Within r2SCAN+rVV10//rev-vdW-DF2, MoHOF3* → MoOF3* + H* on Mo(110) (remark: the same calculation in rev-vdW-DF2 missed its lab check) is found to have a forward activation barrier from the adsorbed reactant of 0.23 eV.
Within r2SCAN+rVV10//rev-vdW-DF2, the reaction Rh(CH3C(O)CHC(CH2)O)(CO)2* → Rh(CO)2* + CH3C(O)CHC(CH2)O* on Rh(111) (remark: the same calculation in rev-vdW-DF2 missed its lab check; DFT didn't follow the whole path; the slab's lower magnetic state isn't used) is found to have a forward activation barrier from the adsorbed reactant of 1.09 eV.
CCH2CHC* → CCHCHC* + H* on Ru(0001) was studied in rev-vdW-DF2 (remark: this method missed its lab check), where its forward activation barrier from the adsorbed reactant equals 0.36 eV.
the reaction AlH3(N(CH3)3)* → AlH2(N(CH3)3)* + H* on Al-terminated Al3Ti(110) was studied in RPBE//rev-vdW-DF2, where its forward activation barrier from the adsorbed reactant equals 0.15 eV and its transition-state level on the energy profile, with the gas-phase reactant as zero equals -0.47 eV.
Within rev-vdW-DF2, SiHF* → SiF* + H* on Ir(211) (remark: this method missed its lab check; the saddle is mainly another motion than the bond's breaking) is found to have a forward activation barrier from the adsorbed reactant of 0.06 eV.